Calculated properties

formula  symmetry  case  functional  remark  result
C18H32MnN2O8P2  P-1  (010) surface, ending in H over H, CH (out of CH2O), 2 H (out of C2H3), H, C2H (out of C2H3), CO, HO (out of CH2O), H, P and 2 H  r2SCAN+rVV10  -  mean of the two principal surface stresses (tension positive) 0.0 N/m
Rb₃Au₇ intermetallic  Cmmm, orthorhombic  (110) facet, terminated by a half layer of RbAu, with Rb beneath  r2SCAN meta-GGA  -  work function 2.6 eV
BaLu2O4  Pnma  Lu on Ba's site  DD-RSH-CAM  further charges may be stable  no-phonon line energy for hole trapping by the defect in charge state 0 5.51 eV; Franck–Condon shift for hole capture at charge 0 1.21 eV; average vibrational quantum for hole capture by a center of charge 0 43 meV; lower limit on the Huang–Rhys factor for hole capture by a center of charge 0 28.0; classical hole capture barrier from the configuration coordinate diagram (initial charge 0) 3.81 eV; photoluminescence peak energy for radiative recombination of a valence-band hole with the defect in charge state 0 4.30 eV
Zr₄BN₃  Pm-3m, cubic  dilute Ni impurity  r2SCAN meta-GGA  it replaces B  ΔH_soln (at solute saturation) 1.41 eV; relaxation volume ΔV_rel 5.7 Å³ per solute atom
calcium peroxide (CaO₂)  Pna2₁, orthorhombic  (100) facet, O-terminated, with Ca beneath, from the bulk band edges  r2SCAN meta-GGA  -  ionization potential (IP) 4.5 eV
zinc-blende InAs  F-43m  Sb on In's site, in the growth that favours it most  r2SCAN+rVV10 with HSE06 band edges  further charges may be stable  ΔH_f (E_F = E_VBM + E_g/2) 0.67 eV
mercury zinc sulfide HgZnS₂  P-4m2, tetragonal  Zn-site Al, in the growth that favours it most  r2SCAN with HSE06 band edges  -  ΔH_f (E_F = E_VBM + E_g/2) -0.30 eV
praseodymium titanium antimonide Pr₃TiSb₅  P6₃/mcm, hexagonal  (0001) facet, Pr₃Sb₃-terminated, with TiSb₂ beneath  r2SCAN+rVV10  -  work function 3.7 eV
Ca2Sb2S5  P21/c  (10-1) surface, ending in Ca over S  r2SCAN+rVV10  -  perpendicular relaxation of the outermost calcium atoms away from the slab's central plane -0.26 Å
β-germanium nitride  -  N-site C, site 6h at 0.33 0.3 0.25  r2SCAN with HSE06 band edges  -  300 K emission peak width (FWHM) for capture of a VBM hole by the -1 charge state 0.52 eV
cinnabar (mercury sulfide)  P3₂21, trigonal  -  r2SCAN+rVV10 with HSE06 band edges  -  p-type doping limit above the VBM 0.09 eV; n-type doping limit below the CBM 0.17 eV
antimony pentafluoride (SbF₅)  C2/c, monoclinic  (510) facet, terminated by F (out of 5 F), with 2 F (out of 5 F), 3 F (out of 5 F), 2 Sb, 4 F (out of 5 F) and 5 F beneath, from the bulk band edges  r2SCAN+rVV10  -  electron affinity (EA) 6.2 eV
indium chromium titanium fluoride In₂CrTiF₈  P-1, triclinic  (010) facet, terminated by a half layer of In, with 2 F beneath  r2SCAN+U+rVV10  -  E_surf 0.3 J/m²
hafnium cobalt boride HfCo₃B₂  P6/mmm, hexagonal  (0001) facet, terminated by a half layer of HfB₂, with 3 Co beneath  r2SCAN meta-GGA  -  perpendicular relaxation of the outermost hafnium atoms away from the slab's central plane -0.08 Å; perpendicular relaxation of the outermost boron atoms away from the slab's central plane -0.19 Å
copper niobium oxide CuNbO₃  P2₁/c, monoclinic  (010) facet, terminated by 2 O, with O beneath, from the bulk band edges  r2SCAN meta-GGA  -  ionization potential (IP) 5.5 eV
C₁₇H₁₇NO₄Zn  C2, monoclinic  vacant N site  r2SCAN+rVV10 with HSE06 band edges  -  no-phonon line energy for hole trapping by the defect in charge state -1 3.63 eV; Franck–Condon shift for hole capture at charge -1 1.55 eV; average vibrational quantum for hole capture by a center of charge -1 53 meV; classical hole capture barrier from the configuration coordinate diagram (initial charge -1) 0.70 eV; photoluminescence peak energy for radiative recombination of a valence-band hole with the defect in charge state -1 2.08 eV; 300 K emission peak width (FWHM) for capture of a VBM hole by the -1 charge state 0.77 eV
YPSe₃S  P-1, triclinic  (010) facet, terminated by a half layer of S, with Y beneath, from the bulk band edges  HSE06 hybrid DFT  -  ionization potential (IP) 6.6 eV
BaGa2Se4  Cccm  (010) surface, ending in half a plane of Ba over Se, from the bulk band edges  HSE06 hybrid DFT  -  electron affinity (EA) 1.7 eV
4H-silicon carbide  -  C-site B next to a vacant Si site  r2SCAN meta-GGA  B_C–v_Si can rearrange into a lower defect; v_Si can rearrange into a lower defect  E_bind (positive if bound) for (B_C–Va_Si)³⁻ formed from B_C⁻ + Va_Si²⁻ -0.02 eV
calcium platinum oxide Ca₂PtO₄  Pbam, orthorhombic  (010) facet, O-terminated, with Pt beneath, from the bulk band edges  r2SCAN meta-GGA  -  ionization potential (IP) 5.9 eV
calcium niobium oxide Ca₃NbO₆  P2₁/c, monoclinic  (10-2) facet, terminated by a half layer of Ca, with O beneath  r2SCAN meta-GGA  -  perpendicular relaxation of the outermost calcium atoms away from the slab's central plane -0.36 Å
Fe₀.₁₂₅Se₀.₈₇₅O₂  P4₂/mbc, tetragonal  randomly mixed alloy  HSE06 hybrid DFT  The cell didn't keep the structure that is given, since its atoms moved up to 1.5 Å from their sites and it was strained by 6%, so its values are those of a distorted form  computed energy gap 1.6 eV
sinoite (disilicon dinitride oxide)  -  Si-site Ru  r2SCAN with HSE06 band edges  -  no-phonon line energy for hole trapping by the defect in charge state -1 3.75 eV; Franck–Condon shift for hole capture at charge -1 1.17 eV; average vibrational quantum for hole capture by a center of charge -1 77 meV; lower limit on the Huang–Rhys factor for hole capture by a center of charge -1 15.3; classical hole capture barrier from the configuration coordinate diagram (initial charge -1) 1.42 eV; photoluminescence peak energy for radiative recombination of a valence-band hole with the defect in charge state -1 2.58 eV
Sr₇GeN₆  Pbcn, orthorhombic  vacant N site, site 8d at 0.04 0.4 0.36, in equilibrium with the phases into which the crystal would decompose  r2SCAN with HSE06 band edges  further charges may be stable  ΔE_f(q = +3) with the Fermi energy at the VBM -2.17 eV; ΔE_f(q = +2) with the Fermi energy at the VBM -1.65 eV; ΔE_f(q = +1) with the Fermi energy at the VBM -0.76 eV; ΔE_f(q = 0) with the Fermi energy at the VBM 1.39 eV